DFT results

| compound | space group | system | theory | remark | result |
|---|---|---|---|---|---|
| Rh₂Co₃Cu₃Al₈ | Pmm2 | - | PBEsol | - | net spin moment 0.0 μ_B/atom |
| Fe₅CoPtNi | P4/mmm | - | PBE | doubtful: it includes the strain energy of another functional's geometry | enthalpy of formation 0.0 eV per atom |
| MgMnCo₂Ag₂ | P2₁/m | -2.25% axial strain in the [001] direction | PBE | - | DOS within ~0.4 eV of EF 0.915 states/eV per atom; DOS spin polarization near EF -25.15 %; maximum site-projected spin moment 2.908 Bohr magnetons |
| InAl₂P₃ | P3m1 | - | GFN1-xTB (tight binding) | - | volume 23 Å^3/atom |